Simulation summary

FeReAu2Ga4 (Pmm2), 1 + 1 superlattice; HISS; DOS within ~0.4 eV of EF: 0.262 states/eV per atom; spin polarisation in the vicinity of the Fermi level: 7.16 %; largest atomic spin magnetic moment: 2.639 μB
Cr2Ru2Fe2InGa (P-4m2), 1 + 1 superlattice; LDA; DOS within ~0.4 eV of EF: 1.036 states/eV per atom; spin polarisation in the vicinity of the Fermi level: 65.11 %; largest atomic spin magnetic moment: 1.748 μB
dizirconium silicide (I4/mcm); WC; DOS within ~0.4 eV of EF: 0.614 states/eV per atom
MoNi3Cu2Pd2 (Pmm2), 1 + 1 superlattice; HISS; DOS within ~0.4 eV of EF: 0.512 states/eV per atom
IrRh2Ga3 (P4/mmm); LDA; DOS within ~0.4 eV of EF: 0.422 states/eV per atom
NbMo2Ru3 (P-6m2); GGA-PBEsol; DOS within ~0.4 eV of EF: 0.997 states/eV per atom
Ti4ZnRh (P4/nmm), 2 + 2 superlattice; r²SCAN; DOS within ~0.4 eV of EF: 0.644 states/eV per atom
HfTiSeTe3 (Pm); rev-vdW-DF2; DOS within ~0.4 eV of EF: 0.434 states/eV per atom
Cr2HfZrTa2C6 (Pmm2), 1 + 1 superlattice; GGA-PBEsol; DOS within ~0.4 eV of EF: 0.454 states/eV per atom; spin polarisation in the vicinity of the Fermi level: 38.67 %; largest atomic spin magnetic moment: 1.929 μB
SrO4 (P2/m); GGA-PBEsol (remark: doubtful: a reported test of magnetic order or of stability may not show what is said of it); DOS within ~0.4 eV of EF: 1.055 states/eV per atom
SrPt3C (P4mm); r²SCAN; DOS within ~0.4 eV of EF: 0.202 states/eV per atom
NbSeS (C2/m); rVV10; DOS within ~0.4 eV of EF: 0.565 states/eV per atom
B19 TiPd; AM05; DOS within ~0.4 eV of EF: 1.196 states/eV per atom
Pt2TeSeS2 (P3m1), 1 + 1 superlattice; OFR2; DOS within ~0.4 eV of EF: 0.250 states/eV per atom
Ba2La4FeCo (R3m), 1 + 1 superlattice; r²SCAN+rVV10; DOS within ~0.4 eV of EF: 1.054 states/eV per atom
FeB-type titanium monoboride; WC; DOS within ~0.4 eV of EF: 0.555 states/eV per atom
ditungsten boride (Pbcn); OFR2; DOS within ~0.4 eV of EF: 0.414 states/eV per atom
BaLa2O2 (I4/mmm); SOGGA; DOS within ~0.4 eV of EF: 1.012 states/eV per atom
VZnAl2 (I-4m2); HSE; DOS within ~0.4 eV of EF: 0.358 states/eV per atom
AuCuAgS2 (Pmmn), 2 + 2 superlattice; r²SCAN (remark: doubtful: this method may have relaxed the cell to another structure than the given one); DOS within ~0.4 eV of EF: 0.212 states/eV per atom
LaScPd2InGa (P2/m), 1 + 1 superlattice; vdW-DF2; DOS within ~0.4 eV of EF: 0.761 states/eV per atom
AgCu2 (Cmcm); r²SCAN; DOS within ~0.4 eV of EF: 0.271 states/eV per atom
CoRuCuAl2 (Pmn21), 2 + 2 superlattice; r²SCAN+rVV10; DOS within ~0.4 eV of EF: 0.582 states/eV per atom; spin polarisation in the vicinity of the Fermi level: -37.78 %; largest atomic spin magnetic moment: 1.400 μB
V6GaNi (Pm-3), 1 + 1 superlattice; LDA; DOS within ~0.4 eV of EF: 1.383 states/eV per atom; largest atomic spin magnetic moment: 0.000 μB
CoPb2 (I4/mcm); GGA-PBEsol; DOS within ~0.4 eV of EF: 0.907 states/eV per atom; highest zone-center phonon frequency of the computed cell: 159.9 1/cm
Ti4Ag (I4/mmm); r²SCAN+D3(BJ); DOS within ~0.4 eV of EF: 1.087 states/eV per atom
SrPtSn2Ge (I4mm); r²SCAN; DOS within ~0.4 eV of EF: 0.277 states/eV per atom
Pt2AgIn (P4/mmm); GGA-PBEsol; DOS within ~0.4 eV of EF: 0.276 states/eV per atom
ZrTiPt2Si4 (C2/m), 2 + 2 superlattice; vdW-DF2; DOS within ~0.4 eV of EF: 0.318 states/eV per atom
Cu3Ru3Ir2 (P-6m2), 1 + 1 superlattice; GGA-PBEsol; DOS within ~0.4 eV of EF: 1.197 states/eV per atom
Mn2C (I4/mcm); r²SCAN (remark: doubtful: the average over energy may be far from the value at the Fermi level itself, and can even change the other way); DOS within ~0.4 eV of EF: 0.880 states/eV per atom
nickel monosilicide (Pmmn); MVS; DOS within ~0.4 eV of EF: 0.261 states/eV per atom